Calculated properties

monoclinic BeSnPBi (Cc)
functional: vdW-DF2
ΔHf: -0.01 eV/atom

cubic MnCu2Ga (Fm-3m), starting from the Fm-3m structure
functional: r2SCAN-L
magnetic moment per atom: 0.92 μB/atom

tetragonal Hf2FeCu (P4/mmm)
functional: DFT-PBEsol
elastic constant C13: 125.5 GPa
elastic constant C33: 221.8 GPa
elastic constant C44: 49.61 GPa
ν_VRH: 0.350
isotropic aggregate VP: 4.280 km s⁻¹
transverse wave speed cT in a polycrystalline solid: 2.056 km s⁻¹

trigonal GeW4Se10 (P-3m1)
functional: rev-vdW-DF2
volume per atom: 21.0 Å^3/atom

MgCu5S5Se (P3m1)
functional: rSCAN
average DOS within approximately ±0.4 eV of the Fermi level: 0.667 states/eV per atom

NaCl-type CoN
functional: WC
remark: doubtful: it includes the strain energy of another functional's geometry
total energy per atom referenced to the zinc-blende (B3) structure: 348.4 meV atom⁻¹

Al5As2Sb3 (R-3m)
functional: PET-OMAD-S (machine-learned potential)
remark: without LO-TO splitting
highest Γ-point phonon frequency: 274 1/cm

tetragonal Sc3CoIn2 (P4/mmm), pressure: 15 GPa
functional: WC
remark: doubtful
maximum spin magnetic moment on a single atom: 0.512 μB

trigonal CsKTeF6 (P312), sheared by +1.2% between the [0001] and [11-20] axes
functional: DFT-HSE06
mean nearest-neighbour (NN) spacing: 2.246 Å
minimum first-shell distance around K: 2.663 Å
maximum distance from K to its first-shell neighbors: 2.675 Å

tetragonal Cs2NaSbO4 (I-4), pressure: 1.5 GPa
functional: mTASK
calculated smallest direct gap: 5.291 eV

tetragonal Zn3Se2Te (I-4m2), uniaxial strain ε = +1% along [100]
functional: DFT-r2SCAN
strong optical absorption onset E_onset at 10 μm⁻¹: 3.003 eV
power reflection coefficient at 589 nm: 23.57 %
refractive index n (λ = 589 nm): 2.874
optical extinction coefficient at a wavelength of 589 nm: 0.182
refractive index n (λ = 193 nm): 1.804
optical extinction coefficient at a wavelength of 193 nm: 2.182

monoclinic C6H3F3 (C2/c), pressure: 3 GPa
functional: r2SCAN+D4
remark: doubtful
direction-averaged hole mass mh (harmonic mean): 6.760 mₑ

monoclinic Ga2S3, sheared by +2.25% between the [001] and [010] axes
functional: DFT-r2SCAN
remark: doubtful
direction-averaged hole mass mh (harmonic mean): 0.880 mₑ

Ba4BiTe2I (I4/mmm)
functional: mBEEF
volume per atom: 45.9 Å^3/atom

hexagonal Ga2CuAgO4 (P-6m2)
functional: DFT-PBEsol
volume per atom: 11.4 Å^3/atom

tetragonal NOClF4 (I4cm)
functional: rev-vdW-DF2
calculated smallest direct gap: 1.853 eV

cubic RhCu7 (Fm-3m), biaxially strained by +2% in the (001) plane
functional: PET-MAD-S 1.6 (machine-learned potential)
E_strained − E_unstrained: 3.854 meV atom⁻¹
mean in-plane stress σ∥ (positive = tensile): 2.432 GPa

4H-ZnS (P63mc), -3% uniaxial strain along [1-100]
functional: DFT-HSE06
calculated bandgap: 3.27 eV
lab value: unstrained ZnS (4H, P63mc): band gap 3.85 eV

LaYbH2O4 (Pm), -2.4% biaxial strain in the (100) plane, other dimensions held
functional: RS-DDH
remark: 4f levels left out
calculated smallest direct gap: 6.382 eV
median energy of optical transitions: 12.66 eV

SiSn (P63mc)
functional: GFN1-xTB (tight binding)
elastic constant C44: 18.78 GPa
ν_VRH: 0.342
theoretical Vickers hardness (Hv, empirical model): 3.394 GPa
isotropic aggregate VP: 4.591 km s⁻¹
transverse wave speed cT in a polycrystalline solid: 2.251 km s⁻¹
Debye temperature derived from elastic moduli: 249.4 K

tetragonal IrCuMgGa (I-4m2)
functional: DFT-PBEsol
volume per atom: 13.9 Å^3/atom

monoclinic C10H10Br6IN2P (C2/m)
functional: GW (G₀W₀@r2SCAN)
calculated bandgap: 3.04 eV

tetragonal Pb2GeO4 (I4/mmm)
functional: DFT-r2SCAN
volume per atom: 13.6 Å^3/atom

monoclinic ordered NbAl0.5Ga0.5 (P2/c)
functional: MACE-MPA-0 (machine-learned potential)
volume per atom: 16.6 Å^3/atom

orthorhombic CoPt2Cu3 (Pmmm)
functional: SevenNet-l3i5 (machine-learned potential)
bulk modulus K: 190 GPa

triclinic AgNi3In (P-1)
functional: DFT-PBEsol
mass density: 9.707 g cm⁻³
mean nearest-neighbour (NN) spacing: 2.499 Å
lattice constant a: 4.667 Å
unit cell dimension b: 4.899 Å
lattice parameter c: 6.598 Å
average Ni-site bond length (first coordination sphere): 2.609 Å

monoclinic C8H7SbO2 (P2_1)
functional: r2SCAN+D3(BJ)
me*: 2.02 mₑ

hexagonal Cu5Si (P-62m)
functional: RPA@r2SCAN
ΔHf: -0.03 eV/atom

ZrSn2S2Te2Se2 (C2/m)
functional: rev-vdW-DF2
mass density: 5.366 g cm⁻³
mean nearest-neighbour (NN) spacing: 2.707 Å
lattice constant a: 14.04 Å
unit cell dimension b: 3.768 Å
lattice parameter c: 9.847 Å
∠(a, c) of the conventional cell: 106.7 °

Mg2Ge3ZnS6 (P2/m)
functional: DFT-PBEsol
volume per atom: 17.9 Å^3/atom

full-Heusler FeCo2Ge, biaxially strained by -1% in the (110) plane
functional: DFT (LDA)
magnetic moment per atom: 1.27 μB/atom
lab value: unstrained FeCo2Ge (Heusler, Fm-3m): saturation moment per atom 1.48 μB

tetragonal KHBr2 (I4/mcm), sheared by +3% between the [001] and [100] axes
functional: BEEF-vdW
direction-averaged hole mass mh (harmonic mean): 1.272 mₑ
E_strained − E_unstrained: 0.384 meV atom⁻¹
tangential stress: 0.136 GPa